Computed values

coffinite (uranium(IV) silicate) by Boltzmann equation in r2SCAN+U -> share of the lattice thermal conductivity that is tunnelling between modes at 600 K by the Boltzmann equation in r2SCAN+U 6.00 %, ratio of the best direction's lattice thermal conductivity to the worst's at 600 K by the Boltzmann equation in r2SCAN+U 1.20, mean width of the phonons, as a share of their frequency, at 600 K by the Boltzmann equation in r2SCAN+U 2.10 %